1. Mg8SeTe7 [Pmm2], +4.5% uniaxial strain along [010], other dimensions held: DFT (LDA) hole effective mass mh* harmonically averaged over directions 0.378 m_e
2. orthorhombic C3H5N3O8 [Cmc21], at p = 4 GPa: HSE06+D3(BJ) (remark: doubtful) hole effective mass mh* harmonically averaged over directions 4.300 m_e
3. tetragonal Mo2PbMgO8 [I-4]: DFT-PBEsol hole effective mass mh* harmonically averaged over directions 1.741 m_e
4. triclinic C6H16B2Cl4N2 [P-1], +4.5% biaxial (001) strain at constant perpendicular cell length: r2SCAN+D3(BJ)-ATM hole effective mass mh* harmonically averaged over directions 4.472 m_e